Simulation summary

kyanite (Al2SiO5) [P-1], +3% uniaxial strain along [001]
functional: DFT-PBE
directional harmonic mean hole mass ⟨1/mh*⟩⁻¹: 2.496 mₑ
energy relative to the unstrained structure: 7.024 meV/atom
σ (uniaxial, tension positive): 8.081 GPa

layered TiLiO2, ε = +1.6% along [1-100], all other strain components zero
functional: DFT-PBE
N(EF): 0.451 states/eV per atom
⟨vF⟩: 3.857 10⁵ m/s
energy relative to the unstrained structure: 2.594 meV/atom
σ (uniaxial, tension positive): 4.488 GPa